Relaxed structures from a DFT study of the aqueous cleavage of the Si-N bond of SiCl(OH)2-NHSiH3 (a cluster model of nitride with leftover Cl) by OH⁻ with N(CH3)4⁺; 3 further explicit waters, its parts already together

They can include metastable forms and fragments. Learned potentials proposed many of the starting structures.

The reactants' complex (4 C, 1 Cl, 25 H, 2 N, 6 O and 2 Si atoms, singlet), relaxed in B3LYP-D4 in a continuum of water:
40
pbc="F F F"
O 1.812 -1.46 -0.136
Si 1.26 -1.007 -1.61
O 1.016 0.538 -1.851
Cl 2.799 -1.614 -2.977
N -0.097 -2.021 -1.88
Si -0.508 -3.526 -1.127
O 3.162 0.389 1.289
C -2.283 -0.308 0.779
N -1.42 0.309 1.838
C -0.62 1.427 1.241
C -2.285 0.842 2.939
C -0.489 -0.729 2.389
O 1.85 1.826 -4.058
O -1.407 1.522 -2.389
O 2.289 2.337 -0.392
H 2.945 1.177 0.725
H -1.968 1.342 -1.622
H -0.677 -1.766 -2.68
H 0.627 -4.487 -1.15
H -0.907 -3.356 0.293
H -1.65 -4.107 -1.875
H 2.359 -0.818 0.388
H -2.859 -1.124 1.229
H -2.956 0.464 0.387
H -1.637 -0.691 -0.02
H -0.014 1.025 0.423
H 0.021 1.852 2.021
H -1.314 2.185 0.86
H -1.639 1.294 3.701
H -2.962 1.594 2.516
H -2.856 0.01 3.366
H 0.128 -0.263 3.167
H -1.088 -1.544 2.812
H 0.142 -1.097 1.573
H 1.295 2.619 -4.075
H 1.546 1.326 -3.251
H 1.808 1.678 -0.977
H -0.52 1.13 -2.152
H 4.126 0.3 1.244
H 2.97 2.73 -0.957

The products' complex (4 C, 1 Cl, 25 H, 2 N, 6 O and 2 Si atoms, singlet), relaxed in B3LYP-D4 in a continuum of water:
40
pbc="F F F"
O 0.436 2.617 1.281
Si 1.688 1.617 0.932
O 1.541 0.394 2.01
Cl 3.437 2.691 1.546
N 2.79 -1.956 1.324
Si 2.097 -3.342 2.117
O 0.887 2.599 -2.561
C -1.409 0.174 -1.456
N -2.099 -0.483 -0.298
C -2.485 0.56 0.708
C -3.327 -1.191 -0.78
C -1.17 -1.471 0.343
O 1.998 -1.245 -1.534
O 1.858 1.208 -0.582
O -0.627 3.994 -0.799
H -0.094 3.582 -1.53
H 2.027 -0.46 1.801
H 2.596 -1.872 0.316
H 2.629 -4.652 1.651
H 0.636 -3.322 1.87
H 2.369 -3.225 3.571
H 1.613 3.096 -2.965
H -0.501 0.664 -1.089
H -1.152 -0.599 -2.189
H -2.093 0.909 -1.897
H -2.974 0.063 1.554
H -3.175 1.265 0.228
H -1.579 1.08 1.037
H -3.99 -0.457 -1.252
H -3.025 -1.955 -1.507
H -3.822 -1.656 0.08
H -0.29 -0.935 0.713
H -0.877 -2.212 -0.409
H -1.697 -1.956 1.173
H 1.086 -1.549 -1.642
H 1.917 -0.315 -1.164
H 1.31 2.064 -1.813
H 3.792 -1.819 1.472
H 0.062 3.162 0.541
H -0.384 4.932 -0.803

An intermediate (4 C, 1 Cl, 25 H, 2 N, 6 O and 2 Si atoms, singlet), relaxed in B3LYP-D4 in a continuum of water:
40
pbc="F F F"
O 2.499 3.035 1.104
Si 1.594 1.68 0.729
O 2.072 0.281 1.507
Cl 0.452 2.166 2.914
N 0.036 1.838 0.015
Si -1.491 2.45 0.537
O 1.256 -0.644 -2.38
C -1.126 -1.356 2.218
N -1.207 -2.21 0.987
C 0.152 -2.752 0.665
C -2.154 -3.347 1.227
C -1.699 -1.384 -0.164
O 2.359 1.327 -0.811
O -0.359 1.408 -3.456
O 1.755 3.166 -2.774
H 3.08 3.305 0.376
H 2.506 -0.344 0.906
H 0.049 1.65 -0.989
H -1.461 3.835 1.068
H -2.313 2.491 -0.709
H -2.233 1.591 1.49
H 0.795 -1.258 -1.79
H -2.13 -0.978 2.443
H -0.441 -0.524 2.027
H -0.757 -1.976 3.043
H 0.831 -1.908 0.496
H 0.498 -3.355 1.513
H 0.076 -3.368 -0.239
H -1.78 -3.938 2.072
H -3.142 -2.933 1.459
H -2.199 -3.961 0.32
H -2.692 -0.994 0.086
H -0.995 -0.559 -0.321
H -1.75 -2.022 -1.054
H 3.312 1.158 -0.775
H 1.677 0.017 -1.777
H 0.314 2.108 -3.311
H 0.096 0.602 -3.129
H 2.058 2.525 -2.087
H 2.463 3.179 -3.436

An intermediate (4 C, 1 Cl, 25 H, 2 N, 6 O and 2 Si atoms, singlet), relaxed in B3LYP-D4 in a continuum of water:
40
pbc="F F F"
O 1.414 0.011 2.788
Si 2.003 -1.133 1.737
O 2.321 -2.668 2.296
Cl 4.167 -0.47 2.396
N 0.189 -1.8 1.268
Si -0.506 -3.172 2.191
O 0.84 -1.932 -1.429
C -1.962 0.367 -0.872
N -1.65 1.793 -0.531
C -2.893 2.474 -0.043
C -1.139 2.499 -1.751
C -0.603 1.833 0.541
O 2.326 -0.741 0.186
O 2.629 1.428 -1.513
O 1.072 -0.109 -3.296
H 0.453 0.107 2.854
H 3.207 -2.781 2.672
H 0.263 -2.043 0.242
H -1.959 -3.2 1.895
H -0.303 -2.94 3.634
H 0.12 -4.422 1.725
H 1.258 -2.761 -1.703
H -1.043 -0.12 -1.215
H -2.721 0.357 -1.663
H -2.342 -0.13 0.028
H -3.646 2.437 -0.839
H -3.252 1.945 0.848
H -2.646 3.514 0.203
H -0.232 1.989 -2.092
H -0.917 3.538 -1.483
H -1.915 2.46 -2.525
H -0.381 2.881 0.774
H -0.993 1.319 1.427
H 0.293 1.325 0.17
H -0.473 -1.015 1.27
H 1.739 -1.244 -0.545
H 2.109 0.988 -2.222
H 2.604 0.763 -0.79
H 1.594 -0.487 -4.018
H 0.974 -0.859 -2.617
